* F at the 70° (10 -6 -4 1)/(8 -6 -2 -9) asymmetric GB in hcp Ru, putative ground state, 1.99 solutes/nm²: DFT (r2SCAN) (remark: not checked against measurements; the solute changed the boundary's structure) mean segregation energy per solute atom from the most favorable site in bulk Ru, negative if bound -3.22 eV